Calculated properties

[RPBE//r2SCAN+rVV10] clean Ru(0001) surface after uptake of 7.9 N atoms/nm², surface unit cell of 0.76 nm² (remark: r2SCAN+rVV10 missed its lab check on level shifts): Φ = 5.71 eV, Φ(modified) − Φ(unmodified) = 0.91 eV
[RPBE//r2SCAN+rVV10] RuAl(110) surface carrying 1.0 adsorbed hydrogen atoms per nm², with no adsorbates beforehand, surface unit cell of 1.00 nm² (remark: r2SCAN+rVV10 missed its lab check on level shifts; r2SCAN+rVV10's magnetism here may be an artefact): Φ = 4.58 eV, Φ(modified) − Φ(unmodified) = 0.00 eV
[PBEsol on rescaled r2SCAN geometries] MoSi2 (#139), isolated 2.96 nm thick (101) slab, 30 atomic layers thick, Si surface and Mo subsurface layers on each side, 0.99 Å apart before relaxation (remark: this method missed its lab check on elements' work functions): work function Φ = 5.05 eV
[rev-vdW-DF2] one chromium atom on an unsupported, defect-free monolayer of 1H-TaS2, landing site, 48 atoms in the sheet supercell: WF, atom side = 5.60 eV